Simulation summary

[ωB97M-V//PBE0-D3(BJ)] the gas-phase reaction Ga(tBu)3 → GaH(tBu)2 + Me2C=CH2 (remark: not checked against measurements): reaction enthalpy at 298 K = 74.1 kJ/mol, Gibbs energy of reaction at 298 K and 1 bar = 14 kJ/mol, Gibbs energy of reaction at 500 K and 1 bar = -28 kJ/mol, Gibbs energy of reaction at 700 K and 1 bar = -69 kJ/mol
[RPBE on rescaled rev-vdW-DF2 geometries] NiAl(110) slab with one Mg atom substituted at the Ni site 2.1 Å below its Al/Ni-terminated surface (remark: the same calculation in rev-vdW-DF2 missed its lab check on pure metals): substitution energy (Mg taken from solid Mg, Ni returned to ferromagnetic solid Ni) = 1.76 eV, segregation energy (from the like site 4.2 Å deep, negative if this site is favored) = -0.26 eV
[PBEsol] cubic Ir (Fm-3m), Nb on Ir's site at the 1/2⟨110⟩ 60° dislocation, dislocation with b = 1/2⟨110⟩ lying along ⟨110⟩ in the (111) slip plane, defect–image distance 8.1 Å along the line: distance from Nb to its nearest atom (at the core) = 2.63 Å, Löwdin charge of Nb (at the core) = 0.17 e, distance of its best site from the core's centre = 4.2 Å, excess Voronoi volume of its best site in the clean core = 8.2 %
[PBE0-D3(BJ)//ωB97X-D3(BJ)] gaseous Cd(OH)2, name: dihydroxocadmium (remark: not checked against measurements): vertical ionization energy = 10.34 eV, adiabatic ionization energy = 10.19 eV, vertical electron affinity = 0.23 eV, adiabatic electron affinity = 0.69 eV, anion vertical detachment energy = 1.57 eV
[LDA] anatase TiO2 supercell of 16 formula units with 1 Ti replaced by Al and 1 Li added interstitially, most stable configuration found, fully relaxed cell, C2 symmetry, ideal anatase axes with a ≤ b (remark: the same calculation in r2SCAN+rVV10 missed its lab check): soft-mode frequency along a = 248 cm-1, soft-mode frequency along b = 248 cm-1, soft-mode frequency along c = 92 cm-1, soft-mode share of the ionic permittivity along a = 0.20, soft-mode share of the ionic permittivity along b = 0.20, soft-mode share of the ionic permittivity along c = 0.11
[r2SCAN ΔSCF on r2SCAN+rVV10 geometries] a-HfO2 with OH coverage of 6.7 nm⁻², C atom (bonded to 3 C) of intact adsorbed benzaldehyde, surface coverage 0.84 nm⁻² (remark: its lab check passed, but had no case like this; one small patch, and a learned potential made the glass): core-level C 1s binding energy (from the vacuum level of the adsorbate-free surface, calibrated to one measured line) = 290.16 eV
[HSE06 ΔSCF on r2SCAN+rVV10 geometries] Si(111):H with a single H on every topmost Si atom, Xe atom (no bond to the surface) of reacted XeF2 (split into Xe (with no bond to the surface), F (on Si) and HF (with H from the slab, with no bond to the surface)), surface coverage 0.87 nm⁻² (remark: its lab check passed, but had no case like this; other products may be lower): core-level Xe 3d5/2 binding energy (from the vacuum level of the adsorbate-free surface, calibrated to one measured line) = 675.13 eV
[HSE06 on r2SCAN+rVV10 geometries] polar orthorhombic ZrO2 (space group 29) with a cation-site Ti fraction of 6.25%, (111) epitaxial film, biaxial strain of -3%, alloy modelled by one Zr30Ti2O64 SQS, spatially uniform switching where the spacer layers turn polar and the polar layers turn into spacers (remark: not checked against measurements; the path passes a structure below both polar states): switching barrier = 12.7 meV per formula unit
[r2SCAN+rVV10 with PBEsol's Born charges and ε∞] perovskite-type BaTiO3 with 1 Ti and 1 vacancy, both on the Ba sublattice, per 8 formula units, 0 K clamped monodomain response, lowest-energy atomic arrangement found, zero-stress geometry in Pm, axes a_pc ≤ b_pc ≤ c_pc (remark: this method missed its lab check; a very soft mode makes the permittivity uncertain along one axis; the cell is polar, so this may be a frozen ferroelectric's response): mean static permittivity = 93.1, static permittivity along a = 216, static permittivity along b = 49.1, static permittivity along c = 14.5
[HSE06 on r2SCAN+rVV10 geometries] 6L WS2 (AbA/BcB/AbA/BcB/AbA/BcB), atomic planes listed from the bottom, A/B/C for anions and a/b/c for cations (remark: not checked against measurements): share of the conduction band minimum on layer 5 from the bottom = 50 %, share of the conduction band minimum on layer 6 from the bottom = 0.00 %
[r2SCAN + defect scattering theory] cubic CoSi2 (Fm-3m), off-center H on Si's site (remark: not checked against measurements): residual resistivity in the dilute limit = 20.5 μΩ cm per at.%
[r2SCAN+rVV10] (101) surface of α-cristobalite SiO2 with 4.9 Q³ silanols/nm², band of the rock of CH3 bonded to N (the 3rd highest in wavenumber of 5 such; 2 modes per cell) at the reacting site after the step O-H* + SiMe2(NMe2)2 → O-SiMe(NMe2)2* + CH4, 1.6 nm² surface cell (remark: not checked against measurements; the product may have lower forms): infrared intensity (per cell, field normal to the surface) = 11 km/mol
[B2GP-PLYP-D3(BJ)//ωB97X-D3(BJ)] the gas-phase dissociative ionization e⁻ + Ir(O2CH)2 → Ir(O2CH)⁺ + O2CH + 2 e⁻ (remark: not checked against measurements): thermochemical threshold energy at 0 K = 13.28 eV
[scalar-relativistic r2SCAN] an isolated pair of neutral Cl and Ag atoms, lowest electronic state found, spin-unrestricted: net number of unpaired spins (0.25 Å apart) = 0.00, net number of unpaired spins (0.3 Å apart) = 2, net number of unpaired spins (0.35 Å apart) = 2, net number of unpaired spins (0.4 Å apart) = 2, net number of unpaired spins (0.45 Å apart) = 0.00, net number of unpaired spins (0.5 Å apart) = 0.00
[r2SCAN+rVV10] β-Si3N4(0001) with 6.0 NH2 and 6.0 NH per nm², C atom (in C6O6W; bonded to O and W; one of 5 alike) of reacted W(CO)6 (turned into C6H2NO6W (with NH2 from the slab, on Si)), coverage 0.67 per nm² (remark: other products may be lower): bond length C-O = 1.15 Å, bond length C-W = 2.04 Å, height above the adsorbate-free surface's top heavy atom = 3.8 Å
[DD-PBE0 on HSE06 geometries] h-BN (P6_3/mmc), C_B defect, at the measured lattice, charge 0, spin 1/2, about C3v symmetry, nucleus: B with 3 N at 1.44 to 1.45 Å, 3.54 Å from the atom with the most spin, mean of 3 alike: isotropic ¹¹B hyperfine coupling a = 0.04 MHz, axial ¹¹B hyperfine coupling b (A∥ = a + 2b) = 0.52 MHz, quadrupole coupling eQVzz/h of ¹¹B = 3.73 MHz, net spin on the atom (in its Voronoi cell) = 0.001 electrons